Crystal, System, Functional, Remark, Result
bare W(110), "reaction SiH3(NiPr2) → SiH2(NiPr2)* + H* (SiH3(NiPr2) = (diisopropylamino)silane) at a full inhibitor layer of (dimethylamino)trimethylsilane (bound by SiMe3(NMe2) → SiC5H14N* + ½ H2; 2.0 per nm²), 1.48 nm² cell", optB88-vdW//r2SCAN+rVV10, "not checked against measurements; an unconfirmed saddle; the inhibitors move aside, over an unknown barrier", TS energy relative to separated reactants -1.49 eV
clean Mo(110), "reaction MoO2Cl2 → MoO2Cl* + Cl* at a full inhibitor layer of butanal (bound by butanal → C4H7O* + ½ H2; 5.9 per nm²), lateral cell area: 1.54 nm²", rev-vdW-DF2//r2SCAN+rVV10, "not checked against measurements; from a constrained structure, not a true saddle; the inhibitors move aside, over an unknown barrier", TS energy relative to separated reactants 1.25 eV
clean TiN(100), "reaction [C4H12NSi]* + Mo(NtBu)2(NMe2)2 → NMe2* + [C4H12NSi]Mo(NtBu)2(NMe2)* (Mo(NtBu)2(NMe2)2 = bis(tert-butylimido)bis(dimethylamido)molybdenum) at a full inhibitor layer of bis(dimethylamino)dimethylsilane (bound by SiMe2(NMe2)2 → SiC4H12N* + C2H6N*; 1.1 per nm²), lateral cell area: 1.78 nm²", optB88-vdW//r2SCAN+rVV10, not checked against measurements; its electronic state is in doubt, TS energy relative to separated reactants 1.78 eV; barrier height measured from the adsorbed state 2.85 eV
bare Ru(0001), "reaction Ru(tmm)(CO)3 → Ru(tmm)(CO)3* (between the inhibitors; Ru(tmm)(CO)3 = tricarbonyl(trimethylenemethane)ruthenium) at a full inhibitor layer of ethanol (bound by EtOH → C2H5O* + ½ H2; 5.7 per nm²), less one molecule per cell,, 1.57 nm² cell", optB88-vdW//r2SCAN+rVV10, "not checked against measurements; the inhibitors move aside, over an unknown barrier; the top may be a constrained point on the way into the layer", TS energy relative to separated reactants 0.05 eV; barrier height measured from the adsorbed state 0.58 eV
amorphous Si3N4 with surface densities of 4.3 NH2 and 4.3 NH per nm², "reaction hexyne → C6H10* (in which the surface's Si-N bond parts; hexyne = 3-hexyne), lateral cell area: 1.16 nm²", HSE06-D3(BJ)//r2SCAN+rVV10, r2SCAN+rVV10 missed its lab check on barriers; its edge-sharing tetrahedra may be unusually reactive; one patch of a glass that a learned potential made; the reference surface relaxed to a lower form; the slab has a lower form; the surface rearranged as it relaxed, TS energy relative to separated reactants 1.26 eV
a-HfO2 with a surface OH coverage of 6.7 per nm², "reaction O-H* + Hf(NMe2)4 → O-Hf(NMe2)3* + HNMe2 (Hf(NMe2)4 = tetrakis(dimethylamido)hafnium) at a full inhibitor layer of (dimethylamino)trimethylsilane (bound by SiMe3(NMe2) + H* → SiC3H9* + C2H7N; 2.5 per nm²), less one molecule per cell,, lateral cell area: 1.19 nm²", r2SCAN+rVV10, "not checked against measurements; from a constrained structure, not a true saddle; one patch of a glass that a learned potential made", "TS energy relative to separated reactants -1.21 eV; change in transition-state energy on inhibition, inhibited minus uninhibited, most favourable site on each surface 0.85 eV"
a-SiO2 with a surface OH coverage of 4.1 per nm², "reaction O-H* + Hf(NMe2)4 → O-Hf(NMe2)3* + HNMe2 (Hf(NMe2)4 = tetrakis(dimethylamido)hafnium) at a full inhibitor layer of 1,2,4-triazole (bound by triazole + OH* → C2H2N3* + H2O; 3.4 per nm²), lateral cell area: 1.45 nm²", optB88-vdW//r2SCAN+rVV10, not checked against measurements; a higher saddle may lie on the way; an unconfirmed saddle; one patch of a glass that a learned potential made; the slab has a lower form, TS energy relative to separated reactants -0.20 eV; barrier height measured from the adsorbed state 1.08 eV
non-crystalline La2Si2O7, "reaction Si-O + H2O → Si-OH + H-O of one molecule with one Si-O bond, at one 1.61 Å bond chosen for a low-energy saddle point, where the Si under attack has 4 O neighbours and the leaving O has 1 Si and 2 La, its other bonds lying at 115° and 144° to this one", r2SCAN+rVV10, "barely checked against measurements; a learned potential made the glass; other bonds change too; probably about 0.2 eV too low, to judge by coupled cluster on molecules; the search is unsure in glasses with a metal; the highest of 2 saddles; the attacked bond doesn't fully break", saddle-point energy (isolated molecule + pristine glass taken as zero) 0.00 eV
a-Al2O3 with a surface OH coverage of 7.2 per nm², "reaction O-[C4H12NSi]* + Ru(EtCp)2 → O-Ru(EtCp)* + [C4H12NSi]EtCp (Ru(EtCp)2 = bis(ethylcyclopentadienyl)ruthenium) at a full inhibitor layer of bis(dimethylamino)dimethylsilane (bound by SiMe2(NMe2)2 + H* → SiC4H12N* + C2H7N; 1.8 per nm²), less one molecule per cell,, lateral cell area: 1.11 nm²", optB88-vdW//r2SCAN+rVV10, "not checked against measurements; a higher saddle may lie on the way; from a constrained structure, not a true saddle; one patch of a glass that a learned potential made; the slab has a lower form", TS energy relative to separated reactants 2.62 eV; barrier height measured from the adsorbed state 4.05 eV
amorphous TiO2 with 4.1 OH per nm², "reaction O-H* + Ru(EtCp)2 → O-Ru(EtCp)* + EtCpH (Ru(EtCp)2 = bis(ethylcyclopentadienyl)ruthenium) at a full inhibitor layer of trimethoxy(propyl)silane (bound by Si(nPr)(OMe)3 + H* → SiC5H13O2* + CH4O; 2.0 per nm²), less one molecule per cell,, 1.46 nm² cell", r2SCAN+rVV10, not checked against measurements; one patch of a glass that a learned potential made, "TS energy relative to separated reactants 0.93 eV; barrier height measured from the adsorbed state 1.87 eV; change in transition-state energy on inhibition, inhibited minus uninhibited, most favourable site on each surface 0.52 eV; reaction energy to the adsorbed products, relative to the separated reactants -0.08 eV; reaction energy including product desorption, relative to the separated reactants 1.68 eV"
clean Cu(111), "reaction [C4H9S]* + TaCl5 → Cl* + [C4H9S]TaCl4 at a full inhibitor layer of butanethiol (bound by BuSH → C4H9S* + ½ H2; 6.1 per nm²), less one molecule per cell,, lateral cell area: 1.48 nm²", r2SCAN+rVV10, "not checked against measurements; from a constrained structure, not a true saddle; the top may be a constrained point on the way into the layer", TS energy relative to separated reactants 0.19 eV
"Cu native-oxide surrogate, Cu2O(100) with 5.6 bridging OH per square nanometer", "reaction O-H* + MoCl5 → O-MoCl4* + HCl at a full inhibitor layer of acetic acid (bound by AcOH + OH* → C2H3O2* + H2O; 5.6 per nm²), less one molecule per cell,, lateral cell area: 1.43 nm²", rev-vdW-DF2//r2SCAN+rVV10, not checked against measurements; an unconfirmed saddle, "TS energy relative to separated reactants 0.33 eV; barrier height measured from the adsorbed state 1.08 eV; change in transition-state energy on inhibition, inhibited minus uninhibited, most favourable site on each surface 1.82 eV"